At the r²SCAN level, Zn2Sn2SSe2Te (Pmm2) shows a ΔEf of -0.35 eV atom⁻¹. According to PBEsol, ZnNiRuSc (Pmmm, #47) has a ΔEf of -0.37 eV atom⁻¹. At the r2SCAN+SOC level, ZnSiAsSb (Cc) (remark: doubtful: it includes the strain energy of another functional's geometry) shows a ΔEf of -0.13 eV atom⁻¹. According to LDA, Pd7Ca (Fm-3m, #225) has a ΔEf of -0.29 eV atom⁻¹. According to AM05, Zn3Be2Se5 (R3m, #160) (remark: doubtful: it includes the strain energy of another functional's geometry) has a ΔEf of -0.67 eV atom⁻¹. According to optB88-vdW, YScZnAg (F-43m) has a ΔEf of -0.35 eV atom⁻¹. At the PET-OMat-S (machine-learned potential) level, Al3PSb2 (P3m1, #156) shows a ΔEf of -0.23 eV atom⁻¹. At the r2SCAN-L level, Pt3GeSe4Te4 (Cm, #8) (remark: doubtful: it includes the strain energy of another functional's geometry) shows a ΔEf of -0.30 eV atom⁻¹. According to LDA, HgLaSi (P63/mmc, #194) has a ΔEf of -0.63 eV atom⁻¹. According to N12, Nb2V4N3 (C2) has a ΔEf of -0.89 eV atom⁻¹. At the HSE06 level, V3Ti5 (P4/mmm, #123) (remark: doubtful: it includes the strain energy of another functional's geometry) shows a ΔEf of 0.18 eV atom⁻¹. According to LDA, V7Ge (Pm-3, #200) (remark: doubtful: it includes the strain energy of another functional's geometry) has a ΔEf of -0.19 eV atom⁻¹.